Calculated properties

We ran binary-encounter-Bethe (BEB) theory on Hartree-Fock orbitals with an ωB97M-V threshold on gaseous GeBr3 (name: tribromogermyl radical) (remark: this method missed its lab check) and found that its peak total electron-impact ionisation cross-section is 14.6 Å².

We ran binary-encounter-Bethe (BEB) theory on G0W0 levels//ωB97X-D3(BJ) on gaseous GaBr3(C2H4) (name: tribromo(ethylene)gallium) (remark: this method missed its lab check) and found that its peak total electron-impact ionisation cross-section is 20.8 Å².

When gaseous Sn(tBu)(NMe2)2 (name: (tert-butyl)bis(dimethylamido)tin) is calculated with binary-encounter-Bethe (BEB) theory on Hartree-Fock orbitals with an ωB97M-V threshold (remark: this method missed its lab check), the peak total electron-impact ionisation cross-section is 30.2 Å².

We ran binary-encounter-Bethe (BEB) theory on G0W0 levels//ωB97X-D3(BJ) on gaseous GeHMeCl (name: chlorohydrido(methyl)germanium) (remark: this method missed its lab check) and found that its peak total electron-impact ionisation cross-section is 10.9 Å².

We ran binary-encounter-Bethe (BEB) theory on G0W0 levels//ωB97X-D3(BJ) on gaseous Ir(MeCp)(C4H6) (name: (butadiene)(methylcyclopentadienyl)iridium) (remark: not checked against measurements) and found that its peak total electron-impact ionisation cross-section is 34.4 Å² and its electron kinetic energy at the ionisation cross-section peak (E_peak) is 70 eV.

We ran binary-encounter-Bethe (BEB) theory on Hartree-Fock orbitals with an ωB97M-V threshold on gaseous Sr(C5Me5) (name: (pentamethylcyclopentadienyl)strontium) (remark: this method missed its lab check) and found that its peak total electron-impact ionisation cross-section is 29.4 Å².

We ran binary-encounter-Bethe (BEB) theory on Hartree-Fock orbitals with an ωB97M-V threshold on gaseous ScEt3 (name: triethylscandium) (remark: not checked against measurements) and found that its peak total electron-impact ionisation cross-section is 21.5 Å² and its electron kinetic energy at the ionisation cross-section peak (E_peak) is 70 eV.

When gaseous FeCpEt(CO)2 (name: dicarbonyl(cyclopentadienyl)(ethyl)iron) is calculated with binary-encounter-Bethe (BEB) theory on Hartree-Fock orbitals with an ωB97M-V threshold (remark: not checked against measurements), the peak total electron-impact ionisation cross-section is 23.8 Å² and the electron kinetic energy at the ionisation cross-section peak (E_peak) is 86 eV.

We ran binary-encounter-Bethe (BEB) theory on G0W0 levels//ωB97X-D3(BJ) on gaseous RhCp(CO)(SMe2) (name: carbonyl(cyclopentadienyl)(dimethyl sulfide)rhodium) (remark: not checked against measurements) and found that its peak total electron-impact ionisation cross-section is 33.7 Å² and its electron kinetic energy at the ionisation cross-section peak (E_peak) is 72 eV.

We ran binary-encounter-Bethe (BEB) theory on Hartree-Fock orbitals with an ωB97M-V threshold on gaseous Si(tBu)Cl2 (name: (tert-butyl)dichlorosilicon) (remark: this method missed its lab check) and found that its peak total electron-impact ionisation cross-section is 19.3 Å².

We ran binary-encounter-Bethe (BEB) theory on G0W0 levels//ωB97X-D3(BJ) on gaseous InH3 (name: indium trihydride) (remark: this method missed its lab check) and found that its peak total electron-impact ionisation cross-section is 5.78 Å².

We ran binary-encounter-Bethe (BEB) theory on G0W0 levels//ωB97X-D3(BJ) on gaseous CaF (name: calcium monofluoride) (remark: this method missed its lab check) and found that its peak total electron-impact ionisation cross-section is 5.48 Å².

When gaseous ClNO2 (name: nitryl chloride) is calculated with binary-encounter-Bethe (BEB) theory on Hartree-Fock orbitals with an ωB97M-V threshold (remark: this method missed its lab check), the peak total electron-impact ionisation cross-section is 6.60 Å².

We ran binary-encounter-Bethe (BEB) theory on G0W0 levels//ωB97X-D3(BJ) on gaseous ZrF2(OH) (name: difluoro(hydroxo)zirconium) (remark: not checked against measurements) and found that its peak total electron-impact ionisation cross-section is 8.96 Å² and its electron kinetic energy at the ionisation cross-section peak (E_peak) is 94 eV.

We ran binary-encounter-Bethe (BEB) theory on G0W0 levels//ωB97X-D3(BJ) on gaseous Ta(NtBu)F3 (name: (tert-butylimido)trifluorotantalum) (remark: not checked against measurements) and found that its peak total electron-impact ionisation cross-section is 20.8 Å² and its electron kinetic energy at the ionisation cross-section peak (E_peak) is 86 eV.

We ran binary-encounter-Bethe (BEB) theory on G0W0 levels//ωB97X-D3(BJ) on gaseous SiMe(NCO) (name: (isocyanato)(methyl)silicon) (remark: this method missed its lab check) and found that its peak total electron-impact ionisation cross-section is 11.2 Å².

When gaseous B(AsH3) (name: (arsine)boron) is calculated with binary-encounter-Bethe (BEB) theory on Hartree-Fock orbitals with an ωB97M-V threshold (remark: this method missed its lab check), the peak total electron-impact ionisation cross-section is 8.10 Å².

We ran binary-encounter-Bethe (BEB) theory on G0W0 levels//ωB97X-D3(BJ) on gaseous CdH (name: cadmium monohydride) (remark: this method missed its lab check) and found that its peak total electron-impact ionisation cross-section is 5.55 Å².

We ran binary-encounter-Bethe (BEB) theory on Hartree-Fock orbitals with an ωB97M-V threshold on gaseous Si(OSiH3) (name: (siloxo)silicon) (remark: this method missed its lab check) and found that its peak total electron-impact ionisation cross-section is 9.08 Å².

We ran binary-encounter-Bethe (BEB) theory on G0W0 levels//ωB97X-D3(BJ) on gaseous RhCp(PF3) (name: (cyclopentadienyl)(trifluorophosphine)rhodium) (remark: not checked against measurements; a ground state's spin is unsure) and found that its peak total electron-impact ionisation cross-section is 25.1 Å² and its electron kinetic energy at the ionisation cross-section peak (E_peak) is 81 eV.

When gaseous GaMe(Me-amd) (name: (N,N'-dimethylacetamidinato)(methyl)gallium) is calculated with binary-encounter-Bethe (BEB) theory on Hartree-Fock orbitals with an ωB97M-V threshold (remark: this method missed its lab check), the peak total electron-impact ionisation cross-section is 20.0 Å².

We ran binary-encounter-Bethe (BEB) theory on G0W0 levels//ωB97X-D3(BJ) on gaseous WOF4(NHMe2) (name: (dimethylamine)tetrafluorooxotungsten) (remark: not checked against measurements) and found that its peak total electron-impact ionisation cross-section is 18.1 Å² and its electron kinetic energy at the ionisation cross-section peak (E_peak) is 98 eV.

We ran binary-encounter-Bethe (BEB) theory on G0W0 levels//ωB97X-D3(BJ) on gaseous SiMe(NC4H8) (name: methyl(pyrrolidino)silicon) (remark: this method missed its lab check) and found that its peak total electron-impact ionisation cross-section is 20.4 Å².

When gaseous GeBr4 (name: germanium tetrabromide) is calculated with binary-encounter-Bethe (BEB) theory on G0W0 levels//ωB97X-D3(BJ) (remark: this method missed its lab check), the peak total electron-impact ionisation cross-section is 19.7 Å².